Computed values

* gas-phase dissociative electron attachment e⁻ + HfCpF3 → HfCpF2⁻ + F: B2GP-PLYP-D3(BJ)//ωB97X-D3(BJ) (remark: not checked against measurements) thermodynamic threshold energy at 0 K 6.19 eV
* gaseous LaCl2(NHMe), name: dichloro(methylamido)lanthanum: ωB97M-V//ωB97X-D3(BJ) La 6s weight in the excess-electron MO of the relaxed anion 45 %, La 5d weight in the excess-electron MO of the relaxed anion 33 %, proportion of the added electron's orbital lying outside the occupied shells of the free atoms at the optimized anion geometry 20 %, root-mean-square (RMS) radius of the orbital occupied by the extra electron in the geometry-optimized anion 2.6 Å
* baddeleyite (ZrO₂), F_{O} center, charge 0, spin 1/2, on the O site with 3 Zr at a mean 2.09 Å, about C1 symmetry, nucleus: Zr with 6 O at 2.09 to 2.29 Å and 1 F at 2.22 Å, with the most spin: PBEsol on HSE06 geometries (remark: not checked against measurements) CQ(⁹¹Zr) -23.3 MHz
* otherwise Cl-covered Si(001)-2×1, reaction Si3H8(g) → SiH(SiH3)2* + H* (dissociative adsorption) at the two atoms of one dimer (bare Si and bare Si), 2.36 nm² cell: HSE06-D3(BJ)//r2SCAN+rVV10 (remark: r2SCAN+rVV10 missed its lab check on barriers) intrinsic activation energy (adsorbed state to transition state) 0.27 eV, saddle-point energy relative to the reactant asymptote -0.74 eV, Ea,rev 2.01 eV, overall energy barrier (largest rise from any state to a subsequent one) 0.27 eV
* amorphous In-Ga-Zn oxide (In:Ga:Zn = 5:1:3), Ga atom (bonded to 4 O; 2.86 Å from the defect) at interstitial H (charge -1; as a hydroxyl; nearest metals Ga at 2.4 Å, In at 2.4 Å, In at 2.7 Å, Ga at 2.9 Å and In at 2.9 Å): HSE06 on r2SCAN geometries (remark: such values missed their lab check; a learned potential made the glass; the structure isn't a minimum in HSE06; metals trap two of the electrons, and in HSE06 such forms are almost never as stable as charge +1; includes a lasting rearrangement of the glass) C_Q(⁷¹Ga) -18.1 MHz
* SiO₂(101) (α-cristobalite, single SiOH: 4.9 nm⁻²), C atom (in a molecule with no bond to the surface; bonded to 3 H and O) of intact adsorbed Hf(MeCp)2Me(OMe), coverage = 0.61/nm2: PBEsol ΔSCF on r2SCAN+rVV10 geometries (remark: not checked against measurements) core-level C 1s binding-energy shift (relative to C bonded to 3 H and O in gaseous Hf(MeCp)2Me(OMe)) -0.20 eV
* beta-Si₃N₄, Oᵢ-Hᵢ complex, charge +1, atom: O with 1 H at 0.98 Å and 1 N at 1.49 Å, part of the defect: PBEsol ΔSCF on r2SCAN geometries (remark: such values missed their lab check; less sure, as charge may have moved towards the hole) O 1s core-level binding energy shift relative to substitutional O on the N site in charge state +1 0.01 eV
* wurtzite GaN, V_{N}-Sc_{Ga} complex, total magnetic moment 0 μB for q = +3 and 1 μB for q = +2, metastable configuration at q = +3: DD-r2SCAN (remark: the pair isn't bound at some charges; such barriers missed their lab check, and real ones can be far lower) Marcus activation energy for electron capture by the defect in charge state +3 2.31 eV, ΔEb for hole capture, q = +2 (classical, from potential energy curves along the configuration coordinate) 0.05 eV, Eb (Marcus), hole capture, q = +2 0.05 eV
* zinc-blende GaP (F-43m), Ti on Ga's site, in its lowest form at each charge: HSE06 hybrid DFT (remark: not checked against measurements) (0/-) charge transition level above the VBM 1.54 eV, linear pressure coefficient of ε(0/-1) − E_VBM 6 meV/GPa, pressure coefficient of EC − ε(0/-1) -26 meV/GPa [experimental value: GaP (F-43m): defect level below the conduction band 0.5 eV (for Ti, acceptor)]
* two-atom system of uncharged Be and In in free space, lowest state found, a positive value means In is the positive end of the dipole: scalar-relativistic r2SCAN μ at 0.9 Å separation 0.26 D, μ at 1 Å separation 0.43 D, μ at 1.1 Å separation 0.56 D, μ at 1.2 Å separation 0.63 D, μ at 1.3 Å separation 0.63 D, μ at 1.4 Å separation 0.56 D
* gas-phase dissociation BMe(OiPr) → BMe + OiPr: r2SCAN-D4//ωB97X-D3(BJ) (remark: not checked against measurements) dissociation energy at 0 K 4.96 eV
* tetragonal PbTiO₃ (P4mm), Bi_{Pb} center: r2SCAN meta-GGA nearest-neighbour Bi–O distance, charge state +1 2.28 Å, Bi displacement from the ideal lattice site, charge state +1 0.20 Å, nearest-neighbour Bi–O distance, charge state 0 2.28 Å, Bi displacement from the ideal lattice site, charge state 0 0.19 Å